DFT results

We ran r2SCAN+rVV10 on C₉H₈MnO₆ [No. 4] and found that its gap slope with pressure is -125 meV/GPa, its calculated gap slope with log volume is 2.33 eV, its calculated least direct gap slope with log volume is 2.37 eV, its log moment slope with log volume is 0.00 and its hydrostatic bulk modulus is 18.6 GPa.
When BaSnGe [P3m1] is calculated with DFT (r2SCAN), the gap slope with pressure is -54.2 meV/GPa, the calculated gap slope with log volume is 2.23 eV, the calculated least direct gap slope with log volume is 0.23 eV and the hydrostatic bulk modulus is 41.1 GPa.
When CaSe₂ [No. 205] is calculated with r2SCAN+rVV10, the gap slope with pressure is 8.2 meV/GPa, the calculated gap slope with log volume is -0.36 eV, the calculated least direct gap slope with log volume is -0.38 eV and the hydrostatic bulk modulus is 43.5 GPa.
We ran DFT (r2SCAN) on strontium sulphite [No. 62] and found that its gap slope with pressure is -2.9 meV/GPa, its calculated gap slope with log volume is 0.18 eV, its calculated least direct gap slope with log volume is -0.10 eV and its hydrostatic bulk modulus is 61.6 GPa.
We ran DFT (r2SCAN) on LuTa₃O₉ [No. 11] and found that its gap slope with pressure is 23.0 meV/GPa, its calculated gap slope with log volume is -3.54 eV, its calculated least direct gap slope with log volume is -2.14 eV and its hydrostatic bulk modulus is 154 GPa.
When ZnPdO₃ [No. 148] is calculated with DFT (r2SCAN), the gap slope with pressure is 7.8 meV/GPa, the calculated gap slope with log volume is -1.42 eV, the calculated least direct gap slope with log volume is -1.59 eV and the hydrostatic bulk modulus is 181 GPa.
We ran r2SCAN+U on Mg₂VO₃ [No. 71] and found that its gap slope with pressure is 36.7 meV/GPa, its calculated gap slope with log volume is -6.34 eV, its calculated least direct gap slope with log volume is -6.50 eV, its log moment slope with log volume is 0.21 and its hydrostatic bulk modulus is 173 GPa.
We ran DFT (r2SCAN) on YAgOSe [P4/nmm] and found that its gap slope with pressure is 33.6 meV/GPa, its calculated gap slope with log volume is -2.75 eV, its calculated least direct gap slope with log volume is -2.75 eV and its hydrostatic bulk modulus is 81.9 GPa.
We ran DFT (r2SCAN) on βII-lithium zinc orthosilicate and found that its gap slope with pressure is 49.9 meV/GPa, its calculated gap slope with log volume is -5.04 eV, its calculated least direct gap slope with log volume is -5.52 eV and its hydrostatic bulk modulus is 101 GPa.
We ran DFT (r2SCAN) on Al2AsS4 [P4/nnc] and found that its gap slope with pressure is 75.0 meV/GPa, its calculated gap slope with log volume is -2.12 eV, its calculated least direct gap slope with log volume is -2.12 eV and its hydrostatic bulk modulus is 28.3 GPa.
When NiScAlO₄ [No. 74] is calculated with r2SCAN+U, the gap slope with pressure is 4.9 meV/GPa, the calculated gap slope with log volume is -0.99 eV, the calculated least direct gap slope with log volume is -1.01 eV, the log moment slope with log volume is 0.01 and the hydrostatic bulk modulus is 201 GPa.
We ran r2SCAN+rVV10 on LiH₂F₃ [No. 62] and found that its gap slope with pressure is 104 meV/GPa, its calculated gap slope with log volume is -3.79 eV, its calculated least direct gap slope with log volume is -3.77 eV and its hydrostatic bulk modulus is 36.6 GPa.